Within r2SCAN+rVV10, the band of the Si-O stretch of OH bonded to Si (mixed with the motion of the slab's own bonds; one mode per cell) at the reacting site before the step O-HfCl3* + H → O-HfCl2* + HCl (earlier: HfCl4 binds at O-H and loses Cl as HCl) on (101)-oriented alpha-cristobalite SiO2 with 4.9 Q3 Si-OH surface sites per nm² (lateral cell size 1.6 nm²) (remark: not checked against measurements) is found to have an out-of-plane IR intensity per cell of 23 km/mol.